DFT results

Pca2₁ HfO$_{2}$ with Ga on 12.5% and Ta on 12.5% of the cation sites, unstressed, one Hf$_{24}$Ga$_{4}$Ta$_{4}$O$_{64}$ special quasi-random structure, single-domain, long axis labelled 1, positive 3 along the polarization relative to the fluorite parent phase by LDA (remark: not checked against measurements; functionals disagree widely) -> piezoelectric constant d33,f of a clamped film (along c) -4.34 pm/V
Y-substituted polar orthorhombic Hf$_{0.5}$Zr$_{0.5}$O$_{2}$ with Y on 6.25% of cation sites and 1.56% of the O sites vacant to compensate it, (111)-oriented film, ε = -1% (biaxial), one Hf$_{15}$Zr$_{15}$Y$_{2}$O$_{63}$ special quasirandom structure, monodomain, x1 along the long cell axis, x3 along P referenced to fluorite by PBEsol (remark: not checked against measurements) -> piezoelectric constant d33,f of a clamped film (along its normal) -2.47 pm/V
Ga-doped wurtzite Al$_{0.75}$Sc$_{0.25}$N with Ga on 16.7% of cation sites, (0001) film, ε$_{xx}$ = ε$_{yy}$ = -1%, single SQS cell (Al$_{28}$Sc$_{12}$Ga$_{8}$N$_{48}$), single ferroelectric domain by LDA (remark: the same calculation in r2SCAN+rVV10 missed its lab check) -> piezoelectric constant d33,f of a clamped film (along its normal) 6.88 pm/V
Zr-substituted wurtzite Al$_{0.75}$Sc$_{0.25}$N (cation-site fraction 6.25%) with compensating cation vacancies (cation-site fraction 2.08%), (0001) film, ε$_{xx}$ = ε$_{yy}$ = +2%, single SQS cell (Al$_{32}$Sc$_{12}$Zr$_{3}$N$_{48}$), single ferroelectric domain by r2SCAN (remark: the same calculation in r2SCAN+rVV10 missed its lab check; functionals disagree widely) -> piezoelectric constant d33,f of a clamped film (along its normal) 17.53 pm/V
Sc-substituted polar orthorhombic Hf$_{0.5}$Zr$_{0.5}$O$_{2}$ with Sc on 6.25% of cation sites and 1.56% of the O sites vacant to compensate it, (111)-oriented film, ε = 0% (biaxial), one Hf$_{15}$Zr$_{15}$Sc$_{2}$O$_{63}$ special quasirandom structure, monodomain, x1 along the long cell axis, x3 along P referenced to fluorite by LDA (remark: not checked against measurements) -> piezoelectric constant d33,f of a clamped film (along its normal) -1.18 pm/V
Gd-substituted polar orthorhombic ZrO$_{2}$ with Gd on 6.25% of cation sites and 1.56% of the O sites vacant to compensate it, (111)-oriented film, ε = 0% (biaxial), one Zr$_{30}$Gd$_{2}$O$_{63}$ special quasirandom structure, monodomain, x1 along the long cell axis, x3 along P referenced to fluorite by PBEsol (remark: not checked against measurements) -> piezoelectric constant d33,f of a clamped film (along its normal) -0.92 pm/V
wurtzite AlN with Gd on 8.33% of the cation sites, (0001) film at -3% biaxial strain, one quasi-random Al44Gd4N48 cell, single domain by r2SCAN (remark: the same calculation in r2SCAN+rVV10 missed its lab check) -> piezoelectric constant d33,f of a clamped film (along its normal) 2.49 pm/V
Pca2₁ ZrO$_{2}$ with Y on 6.25% and Ta on 6.25% of the cation sites, (001)-oriented film, ε = +2% (biaxial), one Zr$_{28}$Y$_{2}$Ta$_{2}$O$_{64}$ special quasirandom structure, monodomain, x1 along the long cell axis, x3 along P referenced to fluorite by r2SCAN+rVV10 (remark: not checked against measurements) -> piezoelectric constant d33,f of a clamped film (along its normal) -7.21 pm/V